compound	symmetry	method	result
Sm2As4O9	P-1, #2	r²SCAN	formation energy -2.22 eV per atom
RbPaOCl4	C2/m, #12	r2SCAN+rVV10	formation energy -2.62 eV per atom
SrGa3Sn	Imm2, #44	r²SCAN	bulk modulus 52 GPa
C16H18N2S2	P21/c	r2SCAN+rVV10	computed band gap 3.16 eV
Au2MnIn	P2/m	r²SCAN	magnetisation 0.69 T; spin polarisation at Fermi level -6 %
Ba4TiP4	P42/nmc, #137	r2SCAN+rVV10 shifted to the HSE06 gap	refractive index at 589 nm (across c) 3.17; refractive index at 589 nm (along c) 3.70
C8H11N7O5	P-1, #2	r2SCAN+rVV10	hole mass (at 24° from [110]) 20 m_e
Cs3Sm2AcSe6	C2/m	r2SCAN+rVV10	nearest neighbours (Sm–Se) 2.95 Å; nearest neighbours (Ac–Se) 3.10 Å; nearest neighbours (Cs–Se) 3.53 Å